Simulation summary

CsCl-type TiRu, under uniaxial strain of +1.5% in the [111] direction by r2SCAN -> calculated band gap 0.0 eV; vs observed: unstrained TiRu (B2, Pm-3m): band gap = 0 eV (a metal, no gap)
NbMoS4 (R3m), +4.5% shear strain between [11-20] and [1-100] by HISS -> calculated band gap 0.0 eV
MnSnSb2O8 (Cmmm) by r²SCAN+rVV10 (remark: not the ground state) -> cell volume per atom 12 Å³ per atom
MgSbSe2I (C2/m) by PET-OMAD-S (machine-learned potential) -> Hill-averaged shear modulus G_H 19.20 GPa, E_Hill 48.11 GPa, VRH Poisson's ratio 0.253, polycrystalline longitudinal elastic wave velocity v_l 3.298 km/s, v_t (polycrystal) 1.896 km/s, Θ_D (elastic) 209.5 K
Pr₂ZrO₂ (I4/mmm, #139) by HSE06 (remark: doubtful: it relaxed to a cell whose proportions differ from the given one's by over 8%) -> DOS near E_F (about ±0.2 eV) 0.253 states/eV per atom, spin polarisation in the vicinity of the Fermi level 13.16 %, maximum site-projected spin moment 2.022 Bohr magnetons
LaCuGe (P6̄m2, #187) by MACE-MPA-0 (machine-learned potential) -> lowest zone-centre optic mode frequency (negative when imaginary) 92.74 cm^-1
CeFeGe₂ (Cmcm, #63) by PET-OMat-S (machine-learned potential) (remark: without LO-TO splitting) -> highest optical phonon frequency at Γ 297 cm^-1
VCuAl (P4/nmm, #129), (100) in-plane biaxial strain of -1.5% by r2SCAN -> cell volume per atom 13 Å³ per atom
Sr₃V₂O₈ (R3̄m, #166) by HSE06 -> calculated lowest direct band-gap energy E_dir 5.427 eV; vs observed: optical gap = 3.85 eV (rhombohedral, fundamental absorption boundary, optical absorption)
Ba6ZnAu (I4/mmm) by PET-MAD-S 1.6 (machine-learned potential) -> c44 7.95 GPa, VRH Poisson's ratio 0.283, polycrystalline longitudinal elastic wave velocity v_l 2.212 km/s, v_t (polycrystal) 1.217 km/s, Θ_D (elastic) 112.1 K
InGa₅Al₂P₂As₆ (Fmm2, #42), (001) in-plane biaxial strain of -3% by HSE06 -> calculated band gap 1.7 eV
Li2ZnSiTe4 (I-4) by r2SCAN -> c13 26.42 GPa, c33 41.36 GPa, c44 21.39 GPa, VRH Poisson's ratio 0.299, polycrystalline longitudinal elastic wave velocity v_l 3.351 km/s, v_t (polycrystal) 1.794 km/s
Ni₂AgSn (F4̄3m, #216) by PBEsol -> E_form 0.1 eV/atom
Sr₂Au₁₀AlGa (P4̄m2, #115), under uniaxial strain of -2% in the [001] direction by PBEsol -> cell volume per atom 19 Å³ per atom
Pb₃ZnSe₃Te (Pmm2, #25) by PBEsol -> E_form -0.3 eV/atom
ScMn2Al4 (I4/mmm), on the lattice of ScMn2Ga4 by PBEsol+DMFT -> largest long-lived d-shell local moment in the paramagnetic state 1.962 Bohr magnetons, maximum short-time (τ = 0) d-shell moment 2.673 Bohr magnetons
PdPtCu₂O₄ (P2/m, #10), under uniaxial strain of -3% in the [001] direction by PBEsol (remark: doubtful) -> reflectivity at 589 nm 66.62 %, real part of the complex refractive index at 589 nm 1.185, k (589 nm) 3.070
V₃Pd₂Pt (P4/mmm, #123), under uniaxial strain of +1.6% in the [110] direction by TPSS -> DOS near E_F (about ±0.2 eV) 0.881 states/eV per atom
Hf₃NbC₂Si₂ (P3m1, #156), under uniaxial strain of +1.5% in the [11̄00] direction by PBEsol -> cell volume per atom 15 Å³ per atom
CdI2-type HfS₂ by vdW-DF-C09 -> hole conductivity effective mass (directional harmonic mean) 0.625 mₑ
BaAg4Sn (F-43m) by r2SCAN -> cell volume per atom 23 Å³ per atom
CoMoSe₄ (P2/c, #13) by PBEsol (remark: without LO-TO splitting) -> highest optical phonon frequency at Γ 290 cm^-1
CaLaIrPt (Amm2) by MACE-MPA-0 (machine-learned potential) -> E_form -0.8 eV/atom
C₁₀H₆Te₂ (P1̄, #2), (001) in-plane biaxial strain of -2.4% by r²SCAN+D4+SOC -> average electron effective mass 1.71 mₑ
Sc₃FeSn (Pm3̄m, #221) by PBEsol+DMFT -> largest long-lived d-shell local moment in the paramagnetic state 0.111 Bohr magnetons, maximum short-time (τ = 0) d-shell moment 1.619 Bohr magnetons, quasiparticle mass renormalisation 1.067
HgPb₂SnS₄ (C2/m, #12) by PET-OMat-S (machine-learned potential) -> lowest zone-centre optic mode frequency (negative when imaginary) -80.54 cm^-1
Ag₂CdSiO₄ (I4̄, #82) by MACE-MPA-0 (machine-learned potential) -> cell volume per atom 14 Å³ per atom
BaP₂HfO₆ (R3̄, #148) by MACE-MPA-0+D3(BJ) (machine-learned potential) (remark: doubtful: it relaxed to a cell whose proportions differ from the given one's by over 8%; without LO-TO splitting) -> highest optical phonon frequency at Γ 938 cm^-1
GdBi₂O₄Cl (P4/mmm, #123), (001) in-plane biaxial strain of -2% by HSE06 -> magnetic moment per atom 0.9 μ_B/atom
LuAuSi (P-6m2) by r²SCAN+D4 -> calculated band gap 0.0 eV
Na₂BrI (P4/mmm, #123), P2/m ordered phase, 67% dissimilar pairs by HSE06 -> density 3.433 g/cm^3, mean nearest-neighbor separation 3.121 angstrom
Ag₃P₁₁ (Cm, #8), at 4.5 GPa by revTPSS -> average electron effective mass 0.43 mₑ